Simulation summary

* tetragonal CuGaS2(101)/tetragonal ZnGeP2(101), fit 2: r2SCAN+rVV10 with dielectric-dependent hybrid r2SCAN band edges (remark: this method missed its lab check) valence offset (film less substrate) -0.49 eV, conduction offset (film less substrate) -0.08 eV
* theta-Al2O3, defect pair of Si replacing Al and an O monovacancy: HSE06 (remark: Si_Al–v_O(+3) is lower with its parts further apart) transition level above valence band (+3/+1) 2.54 eV, transition level below conduction band (+3/+1) 4.03 eV
* RhCuF6 [R-3, rhombohedral], calculated at 300 K: r2SCAN frequency below which heat is carried (50%) 76 cm-1, frequency below which heat is carried (90%) 164 cm-1
* IrCoFeNb [Pmmm, orthorhombic]: r2SCAN + spin-orbit coupling magnetic anisotropy constant 0.48 MJ/m³, magnetic anisotropy energy 0.081 meV per magnetic atom, magnetic anisotropy field 2.0 T, magnetic hardness parameter 1.30, bound on the energy product 72 kJ/m³
* hexagonal antiperovskite Ba3SbN [P63/mmc], interstitial H: r2SCAN+rVV10 with HSE06 band edges transition level below conduction band (+1/-1) 0.16 eV
* Sr8Zn2In [C2/m]: r2SCAN field gradient Vzz (Zn) 2.36 ×10²¹ V/m², field gradient's asymmetry (Zn) 0.03, quadrupole coupling size (Zn) 6.95 MHz, highest NQR line (Zn) 2.08 MHz, field gradient Vzz (In) -1.72 ×10²¹ V/m², field gradient's asymmetry (In) 0.34
* K2VF5·H2O [C2/c, monoclinic]: r2SCAN + spin-orbit coupling orbital moments (spins along [1 0 −0.78], V) -0.041 μB, orbital moments (spins along [0.58 0 1], V) -0.038 μB
* MgSr2Sb2 [Cmc21, orthorhombic], Sb monovacancy, 4a site at (0, 0.44, 0.79): DD-RSH-CAM transition level above valence band (+2/+1) 0.54 eV, transition level below conduction band (+2/+1) 0.94 eV, transition level above valence band (+1/0) 1.42 eV, transition level below conduction band (+1/0) 0.05 eV
* PtRhRuZr [Pmmm, orthorhombic]: r2SCAN quadrupole coupling size (Ru) 32.0 MHz, highest NQR line (Ru) 8.85 MHz, field gradient Vzz (Pt) -8.23 ×10²¹ V/m², field gradient's asymmetry (Pt) 0.30
* Rb2CrMoN4 [R3]: r2SCAN + spin-orbit coupling orbital moments (spins along c, Cr) -0.033 μB, orbital moments (spins along c, Mo) -0.005 μB, orbital moments (spins along [1 0.08 0], Cr) -0.031 μB, orbital moments (spins along [1 0.08 0], Mo) -0.004 μB
* Ta3Ru5B2 [P4/mbm], holes: HSE06 + spin-orbit coupling Seebeck coefficient at 300 K (doping 1e+21 per cm³) -8 μV/K
* VSnCaF6 [P-31c, trigonal]: r2SCAN + spin-orbit coupling magnetic anisotropy constant 0.0080 MJ/m³, magnetic anisotropy energy 0.0070 meV per magnetic atom